* GaN (space group P63mc, no. 186), Sn replacing Ga at an edge-type threading dislocation with an a-type Burgers vector, Burgers vector 1/3⟨11-20⟩, line along [0001], glide plane (1-100), core structure: 8 ring, one defect per 10.4 Å of line: r2SCAN shortest bond length of Sn at the dislocation core in the +1 charge state 2.13 angstrom, Loewdin partial charge of the tin atom at the dislocation core, for overall defect charge +1 1.44 e, distance from the dislocation core center to the most stable site, q = +1 2.2 angstrom, excess Voronoi cell volume in the defect-free core at its preferred segregation site (charge state +1) 10.7 %